Simulation summary

## PdPtRu2 [P4/mmm, tetragonal]
PBEsol results
atomic volume: 14.0 A^3/atom

## BeCdHgS3 [Cm, monoclinic]
r2SCAN results
mean radius of the first coordination shell around the sulfur site: 2.283 Å

## rock-salt InSe [Fm-3m], +1% uniaxial strain along [001]
HSE06 results
softest optical mode frequency at q = 0 (negative if unstable): 72.03 cm-1

## platinum monogermanide (PtGe) [P3m1, trigonal], keeping the SnGe lattice
r2SCAN results
softest optical mode frequency at q = 0 (negative if unstable): 36.05 cm-1

## F6K2S [Fm-3m, cubic]
r2SCAN results
E_form: -2.24 eV per atom

## ordered In0.5Al0.5P0.25As0.75 [P-4m2, tetragonal]
HSE06 results
theoretical band gap Eg: 1.73 eV

## AsBaSb [Cmmm, orthorhombic], pressurized to 4.5 GPa
r2SCAN results
remark: doubtful
N(E) within ~0.2 eV of EF: 0.274 states/eV per atom

## CoFe2Si [I-4m2, tetragonal]
HSE06 results
remark: doubtful: this method may have relaxed the cell to another structure than the given one
atomic volume: 11.5 A^3/atom

## ordered SiS0.5Te1.5 [Cm, monoclinic]
SCAN+rVV10 results
reciprocal of the direction-averaged inverse hole effective mass: 1.248 mₑ

## ordered LiCl0.5Br0.5 [P-4m2, tetragonal], pressurized to 0.5 GPa
PBEsol results
static relative permittivity: 4.6

## SiGe3O8 [C2]
r2SCAN results
modulus of rigidity (Hill average): 28.15 GPa
E_Hill: 56.81 GPa
highest zone-center phonon frequency of the computed cell: 1071 cm-1
ΔH_mix relative to SiO2 (P41212) and GeO2 (P41212): 6.821 meV/atom
polycrystalline Poisson's ratio ν (Hill average): 0.009
longitudinal sound speed in the polycrystalline material: 3.993 km s⁻¹

## Li2LuS4Y [I-4m2, tetragonal]
PET-MAD-S 1.6+D3(BJ) (machine-learned potential) results
bulk modulus: 58 GPa